Simulation summary

formula  space group  system  functional  result
magnesium sulfide  F-43m  carriers: both  a thermal average over PBEsol's bands (fitted to HSE06's)  electron conductivity effective mass (HSE06) 0.279 m0
ordered Ga1.5Al0.5O3  R-3  -  Boltzmann equation in r2SCAN  relative coherence contribution to the lattice thermal conductivity at 300 K (r2SCAN) 5.56 %; max/min LTC anisotropy at 300 K (DFT-r2SCAN + BTE) 1.25; lowest principal lattice thermal conductivity at 300 K from the phonon Boltzmann equation with r2SCAN force constants 11.49 W/m-K; mean fractional phonon linewidth ⟨Γ/ω⟩ at T = 300 K from r²SCAN 1.6 %; orientation-averaged phonon thermal conductivity at 300 K from r²SCAN Boltzmann transport calculations 12.43 W/m-K
MgHgO2  R-3m  -  HSE  atomic volume 11.7 A^3/atom
NaGaO2  Pna21  -  Boltzmann equation in r2SCAN  r2SCAN BTE coherent share of κ_lat at 300 K 4.00 %; max/min LTC anisotropy at 300 K (DFT-r2SCAN + BTE) 1.32; lowest principal lattice thermal conductivity at 300 K from the phonon Boltzmann equation with r2SCAN force constants 7.97 W/m-K; mean relative phonon linewidth at 300 K (BTE, r2SCAN) 1.80 %; orientationally averaged κ_lat at 300 K from r2SCAN 9.4 W/m-K